- sodium niobium oxide (NaNbO3) (space group No. 6): WC (remark: doubtful: it includes the strain energy of another functional's geometry) energy relative to the Pm-3m phase -6.11 meV per atom
- NbTi3 (space group No. 139): PET-OMAD-S (machine-learned potential) energy relative to the Pm-3m phase -26.46 meV per atom
- WInO3 (space group No. 221), initial space group R-3c: DFT-PBEsol energy relative to the Pm-3m phase -1.19 meV per atom
- strontium hafnate (SrHfO3) (space group No. 127): DFT (LDA) (remark: doubtful: it includes the strain energy of another functional's geometry) energy relative to the Pm-3m phase -31.40 meV per atom
- STO (SrTiO3) (space group No. 99): DFT-PBEsol (remark: doubtful: it includes the strain energy of another functional's geometry) energy relative to the Pm-3m phase 0.27 meV per atom
- Cr3Ge (space group Cmmm): DFT (LDA) (remark: doubtful: it includes the strain energy of another functional's geometry) energy relative to the Pm-3m phase 54.49 meV per atom
- rubidium fluoride (RbF) (space group No. 194): SCAN energy relative to the Pm-3m phase 7.15 meV per atom
- silver niobium oxide (AgNbO3) (space group No. 148): SCAN (remark: doubtful: it includes the strain energy of another functional's geometry) energy relative to the Pm-3m phase -38.78 meV per atom
- rhombohedral BTO: DFT-PBEsol energy relative to the Pm-3m phase -3.76 meV per atom
- LiNbO3 (space group P4/mbm): SevenNet-l3i5 (machine-learned potential) energy relative to the Pm-3m phase -57.25 meV per atom
- tetragonal PTO (space group No. 99): DFT-PBEsol energy relative to the Pm-3m phase -15.90 meV per atom
- tetragonal SZO (space group No. 140): DFT (LDA) energy relative to the Pm-3m phase -54.09 meV per atom
- cesium lead trichloride (CsPbCl3) (space group No. 62): PET-OMat-S (machine-learned potential) energy relative to the Pm-3m phase -5.13 meV per atom
- WO3 (space group P4/nmm): PET-OMAD-S (machine-learned potential) energy relative to the Pm-3m phase -16.58 meV per atom
- yttrium orthoaluminate (YAlO3) (space group No. 74): DFT-r2SCAN energy relative to the Pm-3m phase -96.89 meV per atom
- antimony (Sb) (space group No. 194): DFT-PBEsol (remark: doubtful) energy relative to the Pm-3m phase 185.7 meV per atom
- cesium lead tribromide (CsPbBr3) (space group No. 38): MS2 (remark: doubtful: it includes the strain energy of another functional's geometry) energy relative to the Pm-3m phase -13.78 meV per atom
- tellurium (Te) (space group No. 221), starting from the Pmma phase: PET-OMat-S (machine-learned potential) (remark: doubtful: it includes the strain energy of another functional's geometry) energy relative to the Pm-3m phase 0.34 meV per atom
- rubidium cadmium bromide (RbCdBr3) (space group No. 186): DFT-PBEsol energy relative to the Pm-3m phase -26.64 meV per atom
- rhombohedral LAO: DFT-PBEsol energy relative to the Pm-3m phase -5.40 meV per atom
- cubic perovskite BZO, input structure: Amm2 (No. 38): DFT-r2SCAN energy relative to the Pm-3m phase 0.00 meV per atom
- indium (In) (space group No. 12): LDA (VWN) (remark: doubtful: it includes the strain energy of another functional's geometry) energy relative to the Pm-3m phase -63.04 meV per atom
- bcc bismuth: DFT-r2SCAN (remark: doubtful: it includes the strain energy of another functional's geometry) energy relative to the Pm-3m phase 148.6 meV per atom
- δ-cesium lead triiodide (space group No. 62): rSCAN (remark: doubtful: it includes the strain energy of another functional's geometry) energy relative to the Pm-3m phase -40.20 meV per atom